Calculations on ScAl<sub>3</sub>O<sub>6</sub> (space group No. 148) with DFT (LDA) (remark: doubtful) yield an electron effective mass of 2.44 m₀.
With DFT-PBE, we obtain for Sc<sub>2</sub>TiFeO<sub>6</sub> (space group No. 38) an electron effective mass of 2.14 m₀.